Calculations on K2CuNbS4 [Fddd] with BLYP yield a ΔEf of -1.19 eV atom⁻¹.
Calculations on thallium cadmium iodide (Tl4CdI6) [P4/mnc, #128] with r²SCAN+D4 yield a ΔEf of -0.76 eV atom⁻¹.